First-principles data

1. adsorbate-free Rh (111) facet, surface Rh atom (bonded to 9 Rh, and to C of the adsorbate; 0.2 Å above the adsorbate-free surface's top heavy atom) beside intact adsorbed acetylacetone (enol), adsorbed at an areal density of 1.01/nm²: r2SCAN+rVV10 shortest Rh-Rh bond distance 2.66 Å, upper end of the Rh–Rh bond-length range 2.79 Å, Rh(surface)-C(adsorbate) bond distance 2.16 Å